First-principles data

Cd3I4Br2 [Pmmn] was studied in r2SCAN+rVV10, where its static ε<sub>r</sub> equals 10. Within r2SCAN+rVV10, LaPdH4 [P-6] is found to have a mass per unit volume of 5.74 g cm⁻³, a ΔE vs. competing phases of 184 meV/atom, a crystal binding energy relative to isolated atoms of 3.40 eV per atom and a DOS(E<sub>F</sub>) of 0.07 per eV per atom. TlSnF3 [R3c] was studied in rev-vdW-DF2, where its mean atomic volume equals 20 Å^3/atom. Within r2SCAN+rVV10, Bi1 F4 K1 [P4/mmm] is found to have a lowest optical phonon frequency of 33 cm-1, a maximum phonon frequency ω<sub>max</sub> at Γ (with NAC) of 388 cm-1, a total bandwidth of hyperbolic dispersion of 204 cm-1 and a lowest IR-active phonon frequency of 33 cm-1. Within r2SCAN meta-GGA, Pt1 Si1 Ti1 [Pnma] is found to have a mean atomic volume of 15 Å^3/atom. Within BEEF-vdW, Ca4 N1 [P-3m1] is found to have a magnetization M of 0.0 μ_B/atom. I5 In2 La1 [Amm2] was studied in HSE06+D3, where its computed direct gap E<sub>g</sub>^dir equals 1.21 eV and its mass per unit volume equals 5.59 g cm⁻³. Within r2SCAN meta-GGA, Li1 Sc1 Si1 [P4/nmm] is found to have a heat of formation of -0.6 eV per atom. Within r2SCAN meta-GGA, Sr2Sb2O2Se3 [C2/m] is found to have an electron DOS mass of 0.68 m0, a minimum directional electron effective mass of 0.16 m0, an electron effective mass in the heaviest direction of 5.41 m0, a splitting between the lowest and next conduction bands at the conduction band minimum of 0.78 eV, a m*<sub>DOS</sub>,h of 0.53 m0 and an effective hole mass m<sub>h</sub>* along the direction of smallest mass of 0.18 m0. Within r2SCAN meta-GGA, In7Zr2Se6Cl9 [P-6] is found to have an electron band mass of 1.21 m0. Within r2SCAN+rVV10 with independent particles and HSE06's gap, at long wavelengths, InSn2Br5 [I4/mcm] is found to have a Δn(ω→0) in the IPA of 0.084 and an independent-particle refractive index in the long-wavelength limit of 2.45. Within r2SCAN meta-GGA, defect chalcopyrite HgGa<sub>2</sub>Te<sub>4</sub> is found to have an optical dielectric constant of 10.03. Within HSE06 hybrid DFT, Lu1 O1 P1 Zn1 [P4/nmm] is found to have a computed direct gap E<sub>g</sub>^dir of 1.97 eV. Ag2 O3 Se1 [P31m] was studied in HSE06 hybrid DFT, where its computed direct gap E<sub>g</sub>^dir equals 2.74 eV. Within r2SCAN+rVV10, La1 Te1 [P6<sub>3</sub>/mmc] is found to have a heat of formation of -1.8 eV per atom. Measurements on La1 Te1 (Fm-3m) find a formation enthalpy of -279.2 kJ/mol (298 K, Knudsen effusion mass spectrometry). Mg1 Yb3 [Pm-3m] was studied in PET-OMat, Reuss's bound at 300 K (on a structure that the potential relaxed and DFT didn't), where its MLFF Reuss bound on the bulk modulus at T = 300 K equals 40 GPa.